Relaxed structures from a DFT study of these cases:
- an O vacancy with added F near the interface of Hf0.5Zr0.5O2/SiO2 on Si(001)
- an O vacancy near the interface of Hf0.5Zr0.5O2/SiO2 on Si(001)

They can include metastable forms and reference structures, such as a clean host or a free molecule. Learned potentials proposed many of the starting structures, and made any amorphous part.

A periodic cell (FH4Hf17O130Si122Zr16, net moment 1 μB), relaxed in r2SCAN:
290
Lattice="10.8885 0 0 0 10.8885 0 1.0861 -0.355 38.0228" pbc="T T T"
O 2.852 2.74 0.144
O 8.317 8.122 0.199
Si 4.032 3.865 0.288
Si 9.461 9.278 0.263
Si 1.592 1.74 0.418
Si 2.009 7.057 0.383
Si 4.107 9.396 0.416
Si 7.204 6.976 0.499
Si 7.512 1.806 0.571
Si 9.184 3.585 0.601
Si 0.244 8.157 1.54
Si 2.828 0.06 1.611
Si 8.486 0.029 1.717
Si 5.675 2.791 1.651
Si 3.031 5.472 1.726
Si 5.635 8.203 1.742
Si 8.313 5.391 1.796
Si 0.102 2.773 1.854
Si 4.271 1.388 2.972
Si 9.788 6.803 2.993
Si 1.531 9.54 2.997
Si 7.035 9.581 3.047
Si 1.56 4.167 3.072
Si 4.345 6.814 3.132
Si 9.785 1.304 3.197
Si 6.928 4.112 3.158
Si 5.627 0.037 4.381
Si 2.929 2.746 4.374
Si 8.347 2.715 4.442
Si 0.213 5.5 4.441
Si 2.912 8.2 4.387
Si 8.407 8.172 4.365
Si 5.648 5.475 4.535
Si 0.258 10.845 4.494
Si 1.608 1.381 5.789
Si 6.976 1.373 5.782
Si 4.25 4.089 5.801
Si 9.731 4.102 5.776
Si 7.064 6.843 5.803
Si 1.565 6.857 5.783
Si 9.734 9.504 5.793
Si 4.284 9.555 5.763
Si 8.355 0.001 7.107
Si 0.212 2.737 7.128
Si 5.632 2.739 7.143
Si 2.906 5.481 7.13
Si 5.667 8.201 7.128
Si 2.951 0.029 7.165
Si 8.392 5.457 7.172
Si 11.092 8.17 7.168
Si 4.312 1.39 8.535
Si 9.708 1.367 8.462
Si 1.558 4.125 8.489
Si 6.993 4.089 8.508
Si 4.298 6.821 8.475
Si 9.742 6.819 8.546
Si 1.567 9.543 8.505
Si 7.023 9.554 8.506
Si 11.041 -0.003 9.827
Si 2.946 2.798 9.844
Si 2.965 8.191 9.844
Si 5.691 0.027 9.879
Si 8.342 2.698 9.852
Si 5.636 5.465 9.86
Si 11.099 5.45 9.89
Si 8.362 8.188 9.887
Si 1.54 1.399 11.075
Si 9.676 4.082 11.186
Si 1.612 6.826 11.201
Si 6.973 6.831 11.228
Si 4.347 9.544 11.213
Si 7.03 1.345 11.305
Si 4.308 4.126 11.276
Si 9.704 9.55 11.272
Si 2.934 0.091 12.395
Si 11.051 2.678 12.453
Si 11.133 8.184 12.545
Si 5.669 2.737 12.639
Si 2.964 5.534 12.632
Si 8.317 5.455 12.558
Si 8.341 -0.042 12.742
Si 5.673 8.192 12.661
Si 1.49 4.092 13.738
Si 9.747 6.81 13.814
Si 1.654 9.613 13.764
Si 4.227 1.363 13.889
Si 9.786 1.345 13.959
Si 7.003 4.106 14.022
Si 4.26 6.937 14.087
Si 6.952 9.515 14.202
Si 2.594 2.556 15.077
Si 10.881 5.25 15.095
Si 0.553 0.197 15.193
Si 8.718 2.988 15.213
Si 3.272 8.804 15.247
Si 5.032 10.494 15.226
Si 5.865 5.742 15.319
O 1.565 1.408 15.627
O 9.811 4.13 15.697
O 7.181 6.651 15.707
Si 7.554 8.169 16.141
H 0.791 5.881 16.168
O 3.07 3.342 16.418
O 8.18 2.213 16.549
H 5.307 0.093 16.605
O 11.2 10.275 16.602
O 5.133 5.433 16.745
O 2.482 8.673 16.71
O 8.907 8.12 17.038
F 6.416 8.611 17.183
Si 1.286 9.385 17.569
O 6.492 3.586 17.93
Si 7.872 2.747 18.047
Si 2.602 3.4 17.968
O 10.044 5.937 18.027
O 1.079 4 18.077
Si 5.323 4.679 18.154
Si 9.799 7.521 18.261
O 11.228 8.272 18.266
O 9.243 3.495 18.532
O 2.682 1.92 18.587
O 3.834 4.232 18.651
Si 10.521 4.516 18.665
O 1.975 10.282 18.726
O 7.464 1.54 19.014
O 5.941 5.61 19.327
Si 2.082 0.785 19.553
O 9.016 7.741 19.689
O 0.581 1.298 19.928
O 6.675 10.116 20.024
O 10.767 4.766 20.236
Si 7.544 0.584 20.301
O 9.139 0.281 20.477
Si 6.392 5.235 20.84
O 2.955 0.613 20.897
Si 10.403 1.052 21.093
O 7.849 4.597 21.1
Si 9.217 8.028 21.275
Hf 6.012 8.833 21.34
O 5.31 4.185 21.479
O 6.38 6.705 21.544
O 10.401 8.994 21.591
O 7.094 1.253 21.693
O 3.283 5.777 21.716
O 10.043 2.436 21.931
Zr 9.749 4.497 21.85
O 4.162 8.259 21.951
O 9.368 6.634 22.144
O 7.874 8.617 22.085
O 2.875 3.162 22.202
Si 3.915 4.382 22.241
O 1.564 7.697 22.201
O 11.056 0.31 22.382
Si 3.035 7.199 22.429
O 5.423 10.299 22.616
Hf 3.167 1.066 22.811
O 11.326 4.817 23.189
Zr 0.705 9.248 23.166
O 2.597 9.993 23.318
Zr 7.601 6.663 23.392
Hf 6.599 0.875 23.582
O 4.912 1.962 23.621
O 1.617 1.836 23.785
O 3.861 4.605 23.903
O 6.478 5.03 23.867
Hf 10.453 1.566 23.995
O 8.878 4.887 23.984
O 8.431 1.984 24.052
O 3.354 7.209 24.102
O 5.889 7.63 24.117
Hf 1.869 3.844 24.228
Zr 4.451 9.217 24.176
O 11.494 7.847 24.734
Zr 10.448 6.038 24.798
O 10.642 10.647 24.802
O 8.746 7.479 24.858
O 6.267 10.166 24.934
Hf 5.049 5.941 25.042
O 3.73 0.339 25.127
Zr 7.532 3.631 25.079
O 11.006 3.094 25.311
O 1.412 5.486 25.524
O 6.593 1.693 25.594
Zr 4.552 2.222 25.798
O 2.714 3.032 25.969
O 5.602 4.042 25.986
Hf 2.165 7.328 26.08
O 3.722 8.773 26.097
O 6.725 6.28 26.375
O 3.783 6.051 26.58
O 8.639 9.756 26.6
O 9.801 6.001 26.679
Zr 6.837 -0.244 26.821
O 1.472 0.795 26.929
Hf 8.315 7.592 26.86
O 1.278 9.129 26.944
Hf 10.542 10.45 26.852
O 8.011 3.753 26.985
Zr 3.036 10.479 26.981
O 9.944 1.479 27.121
Hf 0.934 2.733 27.215
O 4.729 0.885 27.418
O 6.527 8.797 27.635
Zr 6.505 4.929 27.957
O 1.897 6.875 28.119
O 9.965 7.926 28.128
O 7.3 1.137 28.256
O 10.402 3.927 28.279
O 2.248 3.761 28.406
Hf 8.89 2.511 28.474
O 4.909 3.649 28.496
Zr 3.361 5.472 28.571
O 8.031 6.178 28.624
Hf 9.963 5.864 28.842
O 5.218 6.402 28.934
O 10.614 10.341 28.945
O 2.78 9.704 28.968
Zr 11.717 8.517 29.071
Zr 5.618 1.88 29.279
O 0.909 1.868 29.441
O 7.299 3.468 29.485
Hf 5.781 8.329 29.472
O 5.421 10.466 29.731
O 3.734 1.496 29.969
O 11.079 6.928 30.218
Hf 2.353 2.951 30.293
O 9.255 1.88 30.368
O 2.914 5.088 30.466
O 7.386 8.195 30.468
Hf 3.619 10.358 30.607
Zr 10.886 0.49 30.683
O 9.544 4.681 30.817
O 4.421 8.467 30.984
O 0.904 9.363 30.993
O 5.836 2.519 31.337
Zr 7.916 3.253 31.501
O 1.975 0.864 31.693
O 1.041 3.683 31.732
Si 10.572 4.509 32.041
Si 7.711 8.413 32.034
O 3.486 3.355 32.172
O 7.075 4.965 32.162
Hf 11.163 7.863 32.239
O 2.395 7.215 32.35
O 9.172 7.856 32.304
O 9.879 0.119 32.403
O 7.464 9.965 32.392
Si 4.829 2.598 32.616
Zr 2.511 5.176 32.568
O 7.787 1.712 32.738
O 11.219 5.814 32.726
O 3.218 9.839 32.785
O 6.503 7.612 32.867
Si 8.397 0.253 33.028
O 4.281 1.111 33.001
Hf 4.06 7.957 33.047
Si 2.762 0.478 33.085
O 4.733 5.955 33.056
O 9.754 3.599 33.151
Si 6.38 5.959 33.195
O 5.439 3.331 33.941
O 11.203 8.725 34.025
O 1.933 0.781 34.403
O 2.431 5.218 34.531
O 8.235 0.065 34.648
O 7.193 5.842 34.604
Si 9.98 3.443 34.81
O 3.412 7.637 34.91
O 11.506 2.887 35.148
O 8.787 2.512 35.341
O 9.262 7.474 35.335
O 3.481 2.556 35.418
O 9.641 4.917 35.371
Si 1.954 1.962 35.526
Si 5.108 2.816 35.469
Si 2.443 6.48 35.545
Si 10.755 8.153 35.456
O 6.191 1.589 35.625
Si 8.492 6.066 35.566
Si 7.802 1.253 35.655
O 11.824 7.001 35.841
O 5.434 3.83 36.706
O 10.801 9.246 36.689
O 1.862 1.279 36.994
O 2.877 5.904 37.003
O 7.872 6.002 37.066
O 8.156 0.794 37.153
H 5.842 9.611 37.228
H 10.758 3.65 37.295
O 4.11 7.905 37.965

A periodic cell (FH4Hf17O130Si122Zr16, net moment 1 μB), relaxed in r2SCAN:
290
Lattice="10.8885 0 0 0 10.8885 0 1.0861 -0.355 38.0228" pbc="T T T"
O 2.864 2.711 0.178
O 8.331 8.094 0.227
Si 9.475 9.248 0.236
Si 4.042 3.838 0.271
Si 2.021 7.024 0.342
Si 1.599 1.71 0.402
Si 4.124 9.369 0.4
Si 7.525 1.778 0.538
Si 7.216 6.943 0.48
Si 9.202 3.559 0.582
Si 0.261 8.125 1.528
Si 2.844 0.03 1.605
Si 5.692 2.761 1.643
Si 8.499 0.002 1.701
Si 3.039 5.445 1.714
Si 5.649 8.173 1.734
Si 0.11 2.743 1.85
Si 8.328 5.357 1.791
Si 4.29 1.356 2.96
Si 9.805 6.771 2.979
Si 1.546 9.507 2.984
Si 7.052 9.551 3.029
Si 1.576 4.135 3.056
Si 6.944 4.079 3.149
Si 4.355 6.784 3.116
Si 9.794 1.272 3.184
Si 5.647 0.004 4.376
Si 2.945 2.715 4.37
Si 8.364 2.682 4.442
Si 0.229 5.465 4.435
Si 8.421 8.143 4.36
Si 2.927 8.168 4.384
Si 5.659 5.444 4.527
Si 0.271 10.811 4.485
Si 1.622 1.347 5.777
Si 6.997 1.335 5.778
Si 4.267 4.056 5.794
Si 9.751 4.067 5.769
Si 1.584 6.818 5.776
Si 7.074 6.812 5.793
Si 4.303 9.52 5.755
Si 9.752 9.471 5.787
Si 8.378 -0.033 7.117
Si 0.232 2.702 7.133
Si 5.652 2.704 7.139
Si 2.926 5.444 7.138
Si 5.679 8.165 7.137
Si 2.968 -0.006 7.158
Si 8.408 5.425 7.162
Si 0.22 8.132 7.163
Si 9.733 1.333 8.473
Si 4.33 1.354 8.522
Si 1.579 4.086 8.495
Si 7.015 4.057 8.495
Si 4.314 6.782 8.489
Si 9.759 6.78 8.536
Si 1.587 9.502 8.492
Si 7.044 9.516 8.508
Si 11.074 -0.051 9.834
Si 2.974 2.757 9.85
Si 5.708 -0.002 9.877
Si 8.363 2.679 9.856
Si 5.666 5.418 9.87
Si 11.113 5.415 9.893
Si 8.382 8.141 9.891
Si 2.967 8.154 9.858
Si 1.582 1.345 11.077
Si 9.696 4.054 11.2
Si 1.606 6.794 11.217
Si 7.005 6.779 11.239
Si 4.369 9.505 11.2
Si 7.041 1.334 11.291
Si 4.339 4.078 11.285
Si 9.726 9.504 11.269
Si 2.982 0.053 12.425
Si 11.079 2.623 12.441
Si 8.347 5.412 12.608
Si 2.986 5.495 12.618
Si 11.13 8.14 12.591
Si 5.692 8.153 12.646
Si 8.345 -0.071 12.698
Si 5.7 2.704 12.683
Si 1.545 4.019 13.704
Si 1.691 9.565 13.763
Si 4.299 1.283 13.946
Si 9.807 1.281 13.922
Si 9.751 6.778 13.933
Si 7.028 4.076 14.082
Si 4.268 6.899 14.068
Si 7.015 9.458 14.155
Si 2.637 2.502 15.077
Si 10.961 5.149 15.089
Si 0.574 0.147 15.186
Si 8.76 2.896 15.236
Si 3.304 8.758 15.266
Si 5.124 10.385 15.27
Si 5.858 5.747 15.362
Si 8.265 7.828 15.458
O 1.576 1.369 15.579
O 9.877 4.032 15.66
O 7.092 6.739 15.746
H 0.884 5.781 16.149
O 3.044 3.321 16.405
O 8.274 2.075 16.554
O 11.227 10.233 16.584
H 5.42 -0.065 16.661
O 2.515 8.661 16.714
O 5.098 5.451 16.759
O 8.955 8.122 16.907
O 6.441 3.472 17.598
Si 1.31 9.36 17.587
O 10.041 5.921 17.907
Si 7.834 2.716 17.998
Si 2.568 3.37 17.967
O 1.048 3.985 18.044
Si 5.333 4.56 18.096
Si 9.803 7.503 18.171
O 11.25 8.223 18.219
O 9.174 3.536 18.449
O 2.613 1.884 18.558
O 3.838 4.162 18.619
Si 10.479 4.516 18.623
O 1.964 10.265 18.739
O 7.37 1.656 19.086
F 5.341 7.928 19.132
O 6.1 5.278 19.3
Si 2.019 0.779 19.576
O 8.995 7.743 19.563
O 11.383 1.261 19.884
O 6.556 10.258 20.096
O 10.713 4.788 20.179
Si 7.451 0.674 20.38
O 9.047 0.345 20.49
Hf 5.899 8.547 20.834
O 2.855 0.661 20.929
Si 6.407 5.044 20.869
Si 10.344 1.065 21.091
O 7.857 4.436 21.177
Si 9.16 8.026 21.169
O 5.262 4.074 21.499
O 6.334 6.55 21.474
O 10.337 8.985 21.535
O 3.374 5.854 21.667
O 7.041 1.369 21.76
O 7.738 8.532 21.844
O 10.06 2.463 21.927
Zr 9.764 4.518 21.86
O 9.326 6.632 22.038
O 4.253 8.364 21.991
O 1.638 7.807 22.075
O 2.823 3.223 22.232
Si 3.891 4.422 22.255
O 10.976 0.305 22.373
Si 3.082 7.271 22.387
O 4.985 -0.152 22.724
Hf 3.23 1.081 22.848
Zr 0.68 9.262 23.11
O 11.337 4.865 23.181
Zr 7.57 6.734 23.317
O 2.516 10.046 23.405
Hf 6.443 0.994 23.61
O 1.583 1.845 23.808
O 4.867 2.219 23.791
O 6.472 5.097 23.822
O 3.807 4.716 23.892
O 8.873 4.926 23.947
Hf 10.434 1.588 23.986
O 8.407 2.062 24.072
O 3.341 7.268 24.054
O 5.895 7.664 24.111
Zr 4.483 9.297 24.098
Hf 1.869 3.841 24.218
O 11.481 7.845 24.656
O 10.602 -0.224 24.79
Zr 10.433 6.04 24.794
O 8.733 7.49 24.825
O 6.318 10.18 24.829
Zr 7.529 3.681 25.029
Hf 5.046 6 25.005
O 3.747 0.448 25.192
O 10.972 3.151 25.306
O 1.397 5.519 25.532
O 6.572 1.7 25.665
O 5.617 4.124 25.935
Zr 4.561 2.309 25.982
O 2.687 3.08 25.984
Hf 2.156 7.371 26.001
O 3.707 8.812 26.027
O 6.711 6.305 26.375
O 3.772 6.095 26.556
O 8.622 9.747 26.595
O 9.764 6.009 26.674
Zr 6.809 -0.232 26.759
Hf 8.29 7.599 26.827
Hf 10.518 10.469 26.814
O 1.449 0.816 26.934
O 1.239 9.131 26.904
Zr 3.024 10.488 26.93
O 7.994 3.751 26.965
O 9.93 1.498 27.095
Hf 0.906 2.753 27.177
O 4.772 0.757 27.472
O 6.485 8.803 27.617
Zr 6.468 4.896 27.895
O 1.869 6.9 28.085
O 9.927 7.917 28.138
O 7.333 1.066 28.265
O 4.932 3.416 28.253
O 10.379 3.929 28.28
Hf 8.859 2.51 28.439
O 2.231 3.77 28.405
Zr 3.279 5.512 28.509
O 7.987 6.15 28.616
Hf 9.915 5.864 28.823
O 5.175 6.337 28.915
O 2.765 9.675 28.933
O 10.593 10.346 28.93
Zr 11.686 8.523 29.034
Zr 5.634 1.771 29.269
Hf 5.757 8.287 29.434
O 0.9 1.867 29.454
O 7.25 3.435 29.471
O 5.411 10.423 29.788
O 3.721 1.461 29.97
O 11.068 6.921 30.208
Hf 2.361 2.934 30.271
O 9.236 1.885 30.355
O 2.964 5.065 30.447
O 7.354 8.166 30.453
Hf 3.578 10.32 30.579
Zr 10.867 0.492 30.653
O 9.511 4.672 30.823
O 4.386 8.412 30.957
O 0.907 9.358 30.97
O 5.814 2.503 31.334
Zr 7.892 3.235 31.462
O 1.966 0.847 31.702
O 1.036 3.696 31.695
Si 10.559 4.5 32.025
Si 7.693 8.407 32.008
O 3.462 3.331 32.186
O 7.077 4.95 32.165
Hf 11.149 7.85 32.189
O 2.377 7.203 32.338
O 9.158 7.862 32.291
O 9.869 0.109 32.391
O 7.446 9.96 32.369
Zr 2.496 5.166 32.516
Si 4.815 2.583 32.609
O 7.778 1.71 32.743
O 11.2 5.805 32.718
O 3.229 9.823 32.78
O 6.497 7.605 32.864
Si 8.386 0.244 33
O 4.276 1.108 33.046
O 4.731 5.939 33.047
Hf 4.058 7.939 33.002
Si 2.765 0.46 33.077
O 9.778 3.571 33.151
Si 6.375 5.95 33.18
O 5.431 3.322 33.938
O 11.207 8.695 34.006
O 1.94 0.753 34.41
O 2.425 5.19 34.502
O 8.228 0.043 34.63
O 7.187 5.833 34.602
Si 9.989 3.42 34.794
O 3.417 7.619 34.895
O 11.51 2.864 35.17
O 9.269 7.449 35.348
O 8.805 2.489 35.354
O 9.641 4.888 35.376
Si 10.769 8.12 35.426
Si 1.959 1.938 35.515
O 3.484 2.537 35.453
Si 5.109 2.798 35.45
Si 8.494 6.041 35.543
Si 2.45 6.454 35.5
Si 7.806 1.233 35.627
O 6.198 1.579 35.633
O 11.837 6.979 35.849
O 5.437 3.807 36.706
O 10.807 9.215 36.676
O 1.866 1.253 36.997
O 2.892 5.876 36.973
O 8.155 0.763 37.137
O 7.88 5.974 37.059
H 5.862 9.588 37.217
H 10.796 3.648 37.294
O 4.127 7.877 37.967

A periodic cell (FH4Hf17O130Si122Zr16, net moment 1 μB), relaxed in r2SCAN:
290
Lattice="10.8885 0 0 0 10.8885 0 1.0861 -0.355 38.0228" pbc="T T T"
O 2.839 2.748 0.164
O 8.301 8.133 0.214
Si 9.451 9.282 0.249
Si 4.022 3.87 0.278
Si 1.579 1.744 0.41
Si 1.995 7.057 0.368
Si 4.092 9.403 0.404
Si 7.192 6.979 0.486
Si 7.502 1.81 0.557
Si 9.173 3.592 0.591
Si 0.23 8.158 1.534
Si 2.815 0.064 1.607
Si 5.664 2.793 1.646
Si 8.473 0.034 1.708
Si 3.018 5.476 1.72
Si 5.619 8.206 1.731
Si 0.085 2.776 1.848
Si 8.299 5.393 1.791
Si 4.257 1.391 2.963
Si 9.771 6.807 2.984
Si 1.513 9.544 2.986
Si 7.018 9.587 3.029
Si 6.911 4.117 3.149
Si 1.544 4.171 3.058
Si 4.327 6.821 3.119
Si 9.766 1.31 3.187
Si 5.611 0.038 4.373
Si 2.91 2.749 4.365
Si 8.329 2.719 4.438
Si 0.195 5.501 4.431
Si 2.891 8.203 4.381
Si 8.384 8.178 4.355
Si 0.238 -0.041 4.485
Si 5.626 5.479 4.526
Si 1.585 1.386 5.774
Si 6.957 1.374 5.771
Si 4.229 4.092 5.788
Si 9.712 4.107 5.765
Si 1.544 6.856 5.772
Si 7.037 6.852 5.788
Si 9.71 9.509 5.78
Si 4.263 9.558 5.75
Si 8.334 0.003 7.106
Si 5.61 2.74 7.132
Si 11.08 2.74 7.123
Si 2.884 5.479 7.126
Si 5.637 8.202 7.128
Si 2.926 0.032 7.151
Si 8.367 5.466 7.154
Si 11.063 8.17 7.155
Si 4.284 1.392 8.516
Si 9.688 1.372 8.455
Si 1.535 4.126 8.485
Si 6.971 4.1 8.482
Si 4.269 6.817 8.474
Si 9.71 6.824 8.53
Si 1.538 9.543 8.48
Si 6.995 9.558 8.497
Si 11.022 -0.009 9.82
Si 8.318 2.719 9.834
Si 2.924 2.794 9.842
Si 2.918 8.189 9.835
Si 5.657 0.034 9.871
Si 5.617 5.456 9.858
Si 11.067 5.457 9.879
Si 8.328 8.187 9.884
Si 1.527 1.383 11.066
Si 9.652 4.09 11.177
Si 1.555 6.841 11.197
Si 6.944 6.825 11.227
Si 4.312 9.53 11.184
Si 6.993 1.384 11.267
Si 4.288 4.118 11.273
Si 9.666 9.559 11.257
Si 2.92 0.075 12.406
Si 11.028 2.665 12.436
Si 2.928 5.537 12.598
Si 8.305 5.455 12.572
Si 5.621 8.186 12.648
Si 11.073 8.189 12.564
Si 8.283 -0.007 12.686
Si 5.65 2.74 12.668
Si 1.495 4.066 13.69
Si 1.613 9.614 13.756
Si 4.245 1.299 13.911
Si 9.745 1.343 13.922
Si 9.696 6.826 13.888
Si 6.981 4.133 14.044
Si 4.181 6.929 14.072
Si 6.944 9.518 14.124
Si 2.607 2.538 15.04
Si 10.928 5.229 15.07
Si 0.511 0.209 15.196
Si 8.717 2.996 15.219
Si 5.813 5.791 15.341
Si 3.173 8.771 15.287
Si 5.032 10.401 15.262
Si 8.223 7.907 15.406
O 1.521 1.436 15.556
O 9.838 4.121 15.646
O 6.991 6.863 15.614
H 0.878 5.858 16.107
O 3.113 3.31 16.366
H 5.345 -0.021 16.642
O 8.207 2.224 16.551
O 11.155 10.32 16.591
O 2.338 8.625 16.702
O 5.145 5.438 16.773
O 8.998 8.222 16.775
Si 1.105 9.312 17.597
Si 2.665 3.292 17.933
O 6.574 3.625 17.941
O 10.382 5.935 17.981
Si 7.947 2.777 18.064
O 1.16 3.884 18.076
F 8.086 6.475 18.094
Si 5.36 4.659 18.175
Si 9.511 7.357 18.175
O 10.982 8.278 18.228
O 2.732 1.771 18.458
O 9.329 3.508 18.502
O 3.899 4.094 18.627
Si 10.637 4.507 18.649
O 1.87 10.193 18.736
O 7.541 1.558 19.018
O 5.844 5.593 19.39
Si 2.08 0.72 19.494
O 9.048 7.837 19.736
O 0.624 1.344 19.894
O 6.738 10.12 20.014
O 10.838 4.709 20.24
Si 7.608 0.587 20.299
O 9.202 0.29 20.502
O 2.98 0.59 20.83
Si 6.41 5.216 20.857
Si 10.475 1.074 21.083
O 7.876 4.581 21.074
Si 9.236 8.044 21.296
Hf 6.064 8.814 21.316
O 5.351 4.158 21.528
O 6.414 6.683 21.567
O 7.132 1.261 21.68
O 3.316 5.773 21.724
O 10.368 9.032 21.736
Zr 9.779 4.515 21.824
O 10.084 2.438 21.941
O 4.214 8.248 21.961
O 7.88 8.605 22.131
O 2.883 3.166 22.169
Si 3.937 4.371 22.243
O 9.393 6.63 22.152
O 1.607 7.721 22.194
O 11.2 0.35 22.349
Si 3.07 7.2 22.427
O 5.494 10.268 22.601
Hf 3.155 1.074 22.74
O 11.348 4.825 23.194
Zr 0.759 9.263 23.189
O 2.669 10.01 23.308
Zr 7.623 6.659 23.4
Hf 6.625 0.868 23.557
O 4.904 1.914 23.587
O 1.668 1.853 23.812
O 3.883 4.576 23.91
O 6.501 5.017 23.885
Hf 10.493 1.582 23.97
O 8.9 4.885 23.993
O 8.464 1.974 24.055
O 3.378 7.199 24.104
O 5.913 7.613 24.148
Hf 1.888 3.856 24.235
Zr 4.493 9.215 24.168
O 11.528 7.85 24.742
O 10.679 -0.226 24.787
Zr 10.469 6.045 24.792
O 8.772 7.481 24.868
O 6.294 10.166 24.928
Hf 5.07 5.928 25.049
Zr 7.562 3.623 25.081
O 3.757 0.325 25.168
O 11.022 3.092 25.311
O 1.426 5.486 25.534
O 6.601 1.695 25.567
Zr 4.556 2.213 25.759
O 2.731 3.044 25.986
O 5.623 4.033 26.009
Hf 2.191 7.33 26.083
O 3.745 8.767 26.099
O 6.741 6.284 26.389
O 3.801 6.043 26.588
O 8.669 9.761 26.594
O 9.82 6.001 26.681
Zr 6.871 -0.236 26.805
Hf 10.572 10.459 26.838
O 1.496 0.798 26.943
Hf 8.336 7.592 26.857
O 1.301 9.133 26.947
O 8.029 3.75 26.994
Zr 3.068 10.48 26.983
O 9.965 1.481 27.124
Hf 0.954 2.735 27.209
O 4.747 0.922 27.426
O 6.551 8.813 27.635
Zr 6.521 4.932 27.959
O 1.913 6.876 28.124
O 9.983 7.925 28.13
O 7.315 1.143 28.25
O 10.42 3.926 28.284
O 2.255 3.768 28.417
Hf 8.909 2.511 28.47
O 4.914 3.682 28.537
Zr 3.382 5.473 28.574
O 8.051 6.174 28.632
Hf 9.981 5.864 28.833
O 5.232 6.419 28.939
O 10.631 10.342 28.939
O 2.798 9.694 28.98
Zr 0.845 8.518 29.065
Zr 5.625 1.888 29.262
O 0.919 1.868 29.453
O 7.31 3.461 29.488
Hf 5.797 8.34 29.464
O 5.431 10.471 29.73
O 3.746 1.498 29.978
O 11.089 6.929 30.225
Hf 2.365 2.952 30.291
O 9.261 1.875 30.373
O 2.919 5.097 30.476
O 7.401 8.201 30.466
Hf 3.634 10.362 30.608
Zr 10.895 0.487 30.676
O 9.552 4.673 30.822
O 4.446 8.474 30.997
O 0.91 9.364 30.994
O 5.849 2.511 31.341
Zr 7.924 3.246 31.491
O 1.986 0.86 31.698
O 1.052 3.681 31.74
Si 10.581 4.506 32.042
Si 7.719 8.415 32.032
O 3.496 3.357 32.175
O 7.085 4.96 32.163
Hf 11.167 7.859 32.222
O 9.177 7.857 32.315
O 9.89 0.116 32.407
O 2.401 7.219 32.352
O 7.469 9.966 32.397
Si 4.838 2.598 32.611
Zr 2.517 5.178 32.556
O 11.225 5.812 32.729
O 7.799 1.715 32.754
O 3.231 9.839 32.799
O 6.513 7.611 32.867
Si 8.408 0.252 33.025
O 4.287 1.118 33.021
Hf 4.07 7.958 33.036
Si 2.771 0.477 33.087
O 4.74 5.954 33.057
O 9.766 3.597 33.158
Si 6.386 5.958 33.186
O 5.443 3.334 33.942
O 11.213 8.721 34.022
O 1.938 0.781 34.406
O 2.433 5.214 34.53
O 7.196 5.84 34.602
O 8.244 0.062 34.651
Si 9.984 3.444 34.809
O 3.423 7.636 34.915
O 11.508 2.889 35.162
O 9.268 7.472 35.344
O 8.795 2.514 35.357
O 3.484 2.555 35.435
O 9.645 4.915 35.381
Si 10.763 8.149 35.445
Si 1.956 1.963 35.52
Si 5.109 2.816 35.46
Si 2.449 6.479 35.532
Si 7.805 1.254 35.644
O 6.194 1.592 35.63
Si 8.495 6.064 35.555
O 11.833 7.006 35.855
O 5.431 3.829 36.707
O 10.796 9.247 36.685
O 1.856 1.279 36.994
O 2.878 5.898 36.998
O 7.869 6.002 37.06
O 8.146 0.791 37.15
H 5.825 9.619 37.216
H 10.759 3.668 37.294
O 4.091 7.914 37.969
